| formula | space group | system | theory | result |
|---|---|---|---|---|
| SnGa4Sb2Te | I-42m | Zn in an interstitial position | r2SCAN+rVV10, against HSE06's band edges | donor ionization energy 0.57 eV; trap depth of the deepest defect level, relative to the nearest band edge 0.21 eV |
| Ag2GeTe2S | Cmc21 | - | HSE06+D3 | calculated smallest direct gap 1.10 eV; calculated band gap including spin-orbit coupling 0.80 eV; volumetric mass density 6.00 g/cm3; energy above the convex hull of competing phases 84 meV per atom |
| Al5Rh4Ta | P4/mmm | - | r2SCAN meta-GGA | volumetric mass density 8.71 g/cm3; energy above the convex hull of competing phases 20 meV per atom; cohesive energy of the solid 5.75 eV per atom; density of states at the Fermi level 0.27 per eV per atom |
| CsFeCl4 (caesium tetrachloroferrate(III)) | Pnma | - | r2SCAN+U+rVV10 | net spin moment 0.0 Bohr magnetons per atom |